According to hybrid DFT (HSE06), AlGaSnBi2 (P4/nmm) (1 + 1 superlattice) has a N(E) within ~0.4 eV of EF of 0.439 states/eV per atom.
At the PET-OMat-S+D3(BJ) (machine-learned potential) level, CsLuTe2 (R-3m) shows a volume per atom of 37.1 Å³/atom.
According to hybrid DFT (HSE06), MoPd2 (I4/mmm) has a single-crystal elastic constant C33 of 326.3 GPa, a single-crystal elastic constant C44 of 112.6 GPa, a νH of 0.307, a longitudinal sound velocity vl (polycrystalline) of 5.481 km/s, a transverse sound velocity vt of the polycrystalline aggregate of 2.891 km/s and a Debye temperature (elastic) of 392.1 K.
According to r2SCANh, CdHgSe2 (P-4m2) (3 + 3 superlattice) has a calculated VBM–CBM gap of 0.56 eV.